[r2SCAN meta-GGA] tetragonal AgCu₂(110) in I4/mmm, thickness t = 3.8 Å: surface formation energy = 1.33 J/m2
[DFT-LDA] CaZrP2 in R3m, (11-20) surface, 5.7 Å film (remark: doubtful: it includes the strain energy of another functional's geometry): surface formation energy = 1.47 J/m2
[SevenNet-l3i5 (machine-learned potential)] tetragonal In₂AsBi(110) in I4̄2d, thickness t = 9.2 Å: surface formation energy = 0.27 J/m2
[HSE06 hybrid DFT] tetragonal Co₅Si(101) in P4/mmm, thickness t = 7.4 Å (remark: doubtful: it includes the strain energy of another functional's geometry): surface formation energy = 1.89 J/m2
[DFT (PBEsol)] monoclinic PdPtAs₄(001) in P2₁/c, thickness t = 9.0 Å: surface formation energy = 1.11 J/m2
[optB88-vdW] hexagonal SrAs(112̄0) in P6̄m2, thickness t = 9.6 Å (remark: doubtful: it includes the strain energy of another functional's geometry): surface formation energy = 0.93 J/m2
[DFT-LDA] IrCo3Ni2 in P3m1, (11-20) surface, 3.8 Å film (remark: doubtful: it includes the strain energy of another functional's geometry): surface formation energy = 3.37 J/m2
[r2SCAN+D3(BJ)-ATM] monoclinic YAl₃O₆(001) in C2/c, thickness t = 10.2 Å: surface formation energy = 1.73 J/m2